Simulation summary

GAM run on TaSr5Sb3O15 (P3m1) (remark: doubtful: it includes the strain energy of another functional's geometry) finished: energy relative to the composition-weighted average of Sr5Ta4O15 and Sr5Sb4O15 in their P-3m1 forms = -5.034 meV atom⁻¹
DFT-HSE06 run on Ta3Sr5SbO15 (P3m1) (remark: doubtful: the cell and its end members may not have kept one structure) finished: energy relative to the composition-weighted average of Sr5Ta4O15 and Sr5Sb4O15 in their P-3m1 forms = -1.071 meV atom⁻¹